DFT results

## dried non-crystalline SiO₂ featuring exposed, strained Si sites and free OH groups at an areal density of 1.4 nm⁻², reaction AsH3 → AsH2* + H* (with the H going to the surface's O, opening one of the surface's Si-O bonds), slab cell with a surface area of 1.45 nm²
ωB97M-V//r2SCAN+rVV10 results
remark: not checked against measurements; one patch of a glass that a learned potential made; the slab has a lower form
reaction energy to the adsorbed products, relative to the separated reactants: -1.23 eV

## dissociation of SiI₂N(C(CH₃)(NCH₃))(CH₃)* into Me-amd* and SiI₂* on the Si-terminated IrSi(011) surface (axes b < a < c), Me-amd: N,N'-dimethylacetamidinate
rev-vdW-DF2 results
remark: not checked against measurements
ΔE_rxn (species adsorbed separately): -0.40 eV

## reaction Ti(N(CH3)2)2(CH3)Cl* → Ti(N(CH3)2)2Cl* + CH3* on Al-terminated γ-TiAl(110)
rev-vdW-DF2 results
remark: this method puts whole depositions too far uphill
ΔE_rxn (species adsorbed separately): 0.03 eV

## dissociation of adsorbed Al(CH₃)F into adsorbed AlF and CH₃ on the Al-terminated Al₃Ti(110) surface
r2SCAN+rVV10//rev-vdW-DF2 results
remark: this method puts whole depositions too far uphill
ΔE_rxn (species adsorbed separately): 0.76 eV

## AlN(0001) with 3/4 ML NH₂ and 1/4 ML NH₃ on the top-layer Al atoms, reaction N-H* + MoOCl4 → N-MoCl4(OH)*, slab cell with a surface area of 1.00 nm²
r2SCAN+rVV10 results
remark: not checked against measurements; other bonds change too; the polar slab has an unscreened field
energy of the adsorbed products relative to the separated reactants, with surface annealing: -0.75 eV

## hydrogenated amorphous silicon carbonitride (SiCN:H) with 39% H (modelled as Si36N22C28H54), reaction Si-H + HBr → Si-Br + H2 of one molecule with one Si-H bond, at one 1.5 Å bond picked for a low transition state, with the attacked Si bonded to 1 H, 2 N and 1 C, and the leaving H to 1 Si
PBE0-D3(BJ) on r2SCAN+rVV10 geometries results
remark: the same calculation in r2SCAN+rVV10 missed its lab check on reaction energies; the glass is a bond-switching model
energy of reaction (referenced to the free gas and pristine glass, with the byproduct desorbed to the gas phase, negative when favorable): -1.10 eV

## amorphous Al2O3 with 7.2 OH per nm², reaction [C6H6N]* + HfCl4 → Cl* + [C6H6N]HfCl3 at a full inhibitor layer of aniline (bound by aniline + OH* → C6H6N* + H2O; 4.5 per nm²), 1.11 nm² cell
HSE06-D3(BJ)//r2SCAN+rVV10 results
remark: not checked against measurements; one patch of a glass that a learned potential made; the slab has a lower form
ΔE_r for non-interacting reactants going to non-interacting products: 0.54 eV

## Si(100)-(2×1):H with one H per dimer atom, reaction [C4H9O3P]H* + MoCl5 → [C4H9O3P]MoCl4* + HCl at a full inhibitor layer of butylphosphonic acid (bound by BuPO3H2 + H* → PC4H10O3* + H2; 5.1 per nm²), slab cell with a surface area of 1.18 nm²
HSE06-D3(BJ)//r2SCAN+rVV10 results
remark: not checked against measurements; a chelated product may be lower; the separated products may be too high
ΔE_r for non-interacting reactants going to non-interacting products: 1.20 eV

## O₃(ads) → O₂(ads) + O(ads) on Ir(111) at an O precoverage of 9.7 nm⁻², lateral cell area: 1.03 nm²
optB88-vdW//rev-vdW-DF2 results
remark: not checked against measurements; the layer rearranges into a higher form than its reference, and a lower one may exist; it may split as it lands; the search may have missed a lower arrangement of the layer
ΔE_rxn (species adsorbed separately): -1.01 eV

## CHNH(a) → HCN(a) + H(a) on the Si-terminated (111) face of NiSi₂
r2SCAN+rVV10//rev-vdW-DF2 results
remark: not checked against measurements
ΔE_rxn (species adsorbed separately): 0.39 eV

## OSiO* → SiO* + O* step on ruthenium/silicon-terminated CsCl-type RuSi(110)
RPBE//rev-vdW-DF2 results
remark: not checked against measurements; the surface itself rearranges; a pose that displaces a surface atom is lower
ΔE_rxn (species adsorbed separately): 0.86 eV

## decomposition of adsorbed COH to adsorbed OH and adsorbed atomic carbon on Si-terminated NbSi₂(101̄2)
optB88-vdW//rev-vdW-DF2 results
remark: not checked against measurements
ΔE_rxn (species adsorbed separately): -1.35 eV